Calculations on the (001) facet of TiSi₂ in Cmcm (C49 structure, axes a < c < b, 17.8 Å slab, relaxed in the 1×1 cell, cut between atomic planes 1.78 Å apart, with Ti and Si outermost on both sides, for the Ti atom 0.19 Å below the outermost atom) with r2SCAN meta-GGA yield an outward displacement from the ideal bulk position of -0.09 Å, an in-plane displacement from the bulk position of 0.02 Å, a Bader charge of 1.25 e and a closest Ti-Si contact of 2.52 Å.